Computed values

Calculations on the reaction SiH3(NiPr2) → SiH2(NiPr2)* + H* (SiH3(NiPr2) = (diisopropylamino)silane) at a full inhibitor layer of aniline (bound by aniline → C6H6N* + ½ H2; 2.0 per nm²), less one molecule per cell, on clean W(110) surface (1.48 nm² of surface per supercell) with r2SCAN+rVV10 (remark: other bonds change too) yield a Si–H distance of the forming or breaking bond in the activated complex of 1.90 Å and a H–W distance of the forming or breaking bond in the activated complex of 1.80 Å.